Calculated properties

cubic Y2O3 in Ia-3, cubic, Fe(Y), on the Y site with 6 O neighbours at a mean 2.28 Å, net spin 3 μB at charge +2 and 4 μB at charge +1 by DD-r2SCAN (remark: such values missed their lab check) => photon energy of vertical emission on electron capture at charge +2, if radiative 4.62 eV
gaseous TiCp(NH2), name: amido(cyclopentadienyl)titanium by G0W0@ωB97X-D3(BJ)//ωB97X-D3(BJ) (remark: not checked against measurements) => electron binding energy of occupied level 7, numbered downward from the highest with degenerate levels taken together 13.2 eV, electron binding energy of occupied level 8, numbered downward from the highest with degenerate levels taken together 13.4 eV, electron binding energy of occupied level 9, numbered downward from the highest with degenerate levels taken together 13.8 eV, electron binding energy of occupied level 10, numbered downward from the highest with degenerate levels taken together 15.2 eV, electron binding energy of occupied level 11, numbered downward from the highest with degenerate levels taken together 17.6 eV, electron binding energy of occupied level 12, numbered downward from the highest with degenerate levels taken together 18.0 eV
MgO in Fm-3m, N on O's site next to Ti on Mg's site, charge 0, C4v symmetry by r2SCAN meta-GGA => N-Ti bond distance at the defect site 1.890 Å, total spin moment m_spin 1 Bohr magnetons
wurtzite BeO, V(Be)–V(Be) center, in its lowest form at each charge by DD-r2SCAN (remark: not checked against measurements) => algebraically smallest eigenvalue of P_ij, the elastic dipole tensor, in the 0 charge state (positive if the crystal expands) 1.3 eV, middle principal value of the elastic dipole tensor P_ij at q = 0 (positive = expands the crystal) 8.0 eV, maximum eigenvalue of the elastic dipole tensor P_ij for q = 0 (positive = expansive) 12.5 eV